DFT results

HSE06-D3//r²SCAN+rVV10 run on SiH(NMe2)3 adsorbed on bare Si(100), with buckled dimers (p(2×2)), coverage 0.85 per nm², reacted: split into SiC4H13N2 (on Si) and C2H6N (on Si), 1 Si-N bond opened (remark: the same calculation in r2SCAN+rVV10 missed its lab check; other products may be lower) finished: energy change on reactive adsorption of the gas-phase molecule (negative if exothermic) = -3.43 eV